DFT results

compound; symmetry; theory; result
YSc₂Ag; #99; r2SCAN; "NN Sc–Ag separation 2.91 Å; NN Y–Ag separation 3.17 Å; nearest-neighbour Sc–Sc distance 3.27 Å"
Ba₄PdPtI₂; #10; r2SCAN+rVV10; "NN Ba–Pt separation 3.13 Å; NN Ba–Pd separation 3.16 Å; NN Ba–I separation 3.65 Å"
GdSbSe; #129; r2SCAN+rVV10; "nearest-neighbour Sb–Sb distance 2.93 Å; NN Gd–Se separation 2.94 Å"
Ce₄AmO₉; #44; r2SCAN+U; "NN Ce–O separation 2.26 Å; NN Am–O separation 2.32 Å"
BaRhSi; #129; r2SCAN+rVV10; "NN Rh–Si separation 2.37 Å; NN Ba–Si separation 3.36 Å"
SrNpZrO₆; #163; r2SCAN; "NN Np–O separation 2.07 Å; NN Zr–O separation 2.11 Å; NN Sr–O separation 2.56 Å"
BaMgBe₂Cl₈; #148; r2SCAN; "NN Be–Cl separation 2.02 Å; NN Mg–Cl separation 2.52 Å; NN Ba–Cl separation 3.44 Å"
VNi14Ge; P4/mmm; r2SCAN; "nearest-neighbour Ni–Ni distance 2.46 Å; NN Ni–Ge separation 2.48 Å; NN V–Ni separation 2.48 Å"
Ti2AuZn3; Fmmm; r2SCAN; "nearest-neighbour Zn–Zn distance 2.44 Å; NN Au–Zn separation 2.55 Å; nearest-neighbour Ti–Ti distance 2.83 Å"
CrPd₂Cu; #123; r2SCAN; "NN Cr–Pd separation 2.67 Å; NN Pd–Cu separation 2.67 Å"
Ti7P2S2; Imm2; r2SCAN; "NN Ti–S separation 2.39 Å; NN Ti–P separation 2.45 Å"
Nb₆PtGa; #200; r2SCAN; "nearest-neighbour Nb–Nb distance 2.55 Å; NN Nb–Pt separation 2.88 Å; NN Nb–Ga separation 2.90 Å"
Ba₄AsI₅; #12; r2SCAN+rVV10; "NN Ba–As separation 3.28 Å; NN Ba–I separation 3.41 Å"
AgCuOsCl₆; #163; r2SCAN; "NN Os–Cl separation 2.35 Å; NN Cu–Cl separation 2.46 Å; NN Ag–Cl separation 2.74 Å"
Ca₂MgSn₅; #55; r2SCAN; "NN Mg–Sn separation 3.20 Å; NN Ca–Sn separation 3.28 Å"
Rh₇Si; #225; r2SCAN; "nearest-neighbour Rh–Rh distance 2.67 Å; NN Rh–Si separation 2.67 Å"